Calculated properties

The band of the Si-O stretch of OH bonded to Si (mixed with the motion of the slab's own bonds; the lower in wavenumber of 2 such; 4 modes per cell) at the reacting site before the step O-H* + Hf(NEtMe)4 → O-Hf(NEtMe)3* + HNEtMe on amorphous SiO$_2$ slab bearing 4.1 OH per square nanometer of surface (slab model with a cell area of 1.5 nm²) was studied in r2SCAN+rVV10 (remark: not checked against measurements; one small patch, and a learned potential made the glass), where its IR intensity per cell with the field normal to the surface equals 270 km/mol.